DFT results

Formula	Space group	Case	Theory	Result
wurtzite AlN	P63mc	complex formed by nitrogen-site oxygen and aluminum-site titanium, defect charge -1, electron spin 3/2, point symmetry ~C1	r²SCAN on HSE06 geometries	sum of Al atomic spin populations 0.56 electrons; sum of N atomic spin populations 0.44 electrons; sum of O atomic spin populations 0.13 electrons; sum of Ti atomic spin populations 1.87 electrons
α-Al2O3	R-3c	Ca on Al's site next to interstitial H, charge +2, spin 1, about C1 symmetry	r²SCAN on HSE06 geometries	sum of Al atomic spin populations -0.03 electrons; sum of Ca atomic spin populations 0.03 electrons; sum of H atomic spin populations 0.00 electrons; sum of O atomic spin populations 2.00 electrons